Ti₃ZrN₄ (100) surface (space group I4/mmm, No. 139), 6.5 Å thick film
functional: r²SCAN
density of states within about 0.2 eV of the Fermi level: 0.364 states/eV per atom

SrMnIrP2 (space group I-4m2), (100) surface, 3.9 Å film
functional: r2SCAN+SOC
density of states within about 0.2 eV of the Fermi level: 0.409 states/eV per atom
largest spin moment on one atom: 3.725 μB
largest orbital moment on one atom, in size: 0.045 μB

Ga₂NiFe₄ (space group R-3m, No. 166), neutral C interstitial defect, 28-atom supercell
functional: r2SCAN+rVV10
density of states within about 0.4 eV of the Fermi level: 0.497 states/eV per atom
spin polarisation near the Fermi level: -26.25 %
largest spin moment on one atom: 2.766 μB

Ag₂BaSiSTe₃ (space group P1, No. 1), neutral S-on-Si antisite, 32-atom cell, chemical potentials of the pure elements
functional: PET-MAD-S 1.6 (machine-learned potential)
formation energy: 2.60 eV

In3Te4 (space group R-3m), Rh substituting for In (site 2 of 2), 1 in 12
functional: r2SCAN+rVV10
lattice constant a: 4.249 Å
lattice constant c: 40.54 Å
mean distance from the doped site to its 6 nearest neighbours: 2.713 Å
change in volume per atom: -2.638 %

Ni₃BaGe₂ (space group P6₃/mmc, No. 194), substitutional In impurity at the Ge site, 1 of 12 replaced
functional: r²SCAN
substitution energy: 0.85 eV

CaLiSb (space group Pnma, No. 62)
functional: HSE06
theoretical band gap: 1.11 eV

Al₂InScN₄ (11-20) surface (space group P3m1, No. 156), 5.0 Å thick film
functional: HSEsol
electron affinity: 3.28 eV

Cu₄Co₃ (110) surface (space group Imm2, No. 44), 10.1 Å thick film
functional: PBEsol
magnetic moment: 0.68 μB/atom

BiCu₃O₄ (space group Pm-3n, No. 223), substitutional Cl impurity at the O site, 1 of 16 replaced
functional: PBEsol+D3(BJ)
density of states within about 0.4 eV of the Fermi level: 0.408 states/eV per atom

hafnium indium carbide MAX phase (space group P6₃/mmc, No. 194), neutral C self-interstitial, 32-atom cell, chemical potentials of the pure elements
functional: r²SCAN
formation energy: 2.65 eV

WMo3 (space group Pm-3n), neutral W-on-Mo antisite, 32-atom cell, W-rich
functional: PBEsol
formation energy: 0.11 eV